First-principles data

Calculations on Ge2SeTe [P4/mmm] with LDA (remark: doubtful) yield an energy of mixing from GeTe and GeSe in the Fm-3m structure of 34.64 meV/atom.